DFT results

- YSc2InN4 (#25): r²SCAN first-shell Sc bond distance (max.) 2.331 angstrom
- Sc2SSe2 (#71), at 3 GPa: r²SCAN first-shell Sc bond distance (max.) 2.675 angstrom, volume change -4.927 %